Calculated properties

[HSE06 on r²SCAN geometries] InGaZnO4 in the amorphous state, O atom (bonded to 2 In and 1 Ga at 1.87 to 2.24 Å), defect-free, melt-quenched sample 3 (remark: such values missed their lab check; a learned potential made the glass): quadrupole coupling C_Q of ¹⁷O = 6.11 MHz